First-principles data

When Sr2V5O9(100) surface [P4/mmm, no. 123] is calculated with r2SCAN meta-GGA, the surface energy is 1.33 J/m2.
When YPdAg2 [I4/mmm, no. 139] is calculated with r2SCAN meta-GGA, the density is 9.05 g/cm³, the energy above competing phases is 13 meV/atom, the cohesive energy is 3.97 eV/atom and the states at Fermi level is 0.32 per eV per atom.
We ran r2SCAN meta-GGA on interstitial Ag in Li3BS3 [Pnma] and found that its binding energy of one added Ag atom is -2.44 eV, its volume that one added Ag atom takes up is 5.4 Å³ and its change of the cell's net moment with one Ag atom added is 1 μB.
When ordered Ta0.5Nb0.5S2 [Pmmn, no. 59] is calculated with r²SCAN+D4, the bulk modulus is 48 GPa.
When AgPb4O4Cl [P4/n, no. 85] is calculated with r²SCAN+rVV10, the shear modulus is 15 GPa and the Young's modulus is 38 GPa.
We ran HSE06 hybrid DFT on CaZrGeO5 [P-1] and found that its calculated band gap is 5.63 eV.
When LuFe4Ge2 [Pnnm, no. 58] (spin polarisation off) is calculated with r2SCAN meta-GGA, the density is 9.68 g/cm³, the cohesive energy is 4.31 eV/atom and the states at Fermi level is 1.578 per eV per atom.
When Bi2Zr4O11 [C2/c, no. 15] is calculated with an optimally tuned hybrid (PBE-based, with a spin-orbit correction), the calculated excess of the least direct gap over the band gap, by the optimally tuned hybrid is 0.20 eV.